{"formula": "YIn₃Te₄", "sg": "R3̄m", "case": "Vac_{Y}[0], supercell size: 32 atoms", "xc": "PBEsol", "density of states within about 0.4 eV of the Fermi energy [states/eV per atom]": 0.357}